crystal & case & theory & remark & molecular adsorption energy, E(surface + molecule) − E(surface) − E(molecule) [eV] \\
\hline
clean Cu(111) surface & HfCl4 adsorbed on a full inhibitor layer of ethanethiol (bound by EtSH → C2H5S* + ½ H2; 6.1 per nm²), less one molecule per cell,, supercell area of 1.48 nm² & r2SCAN+rVV10 & not checked against measurements; the inhibitors move aside, over an unknown barrier & -1.20 \\
amorphous Si$_3$N$_4$ surface with 4.3 NH$_2$ nm⁻² and 4.3 NH nm⁻² & Mo(CO)6 adsorbed on a full inhibitor layer of butylamine (bound by BuNH2 → C4H11N*; 1.7 per nm²), less one molecule per cell,, supercell area of 1.16 nm² & HSE06-D3(BJ)//r2SCAN+rVV10 & not checked against measurements; one patch of a glass that a learned potential made; the slab has a lower form & -0.70 \\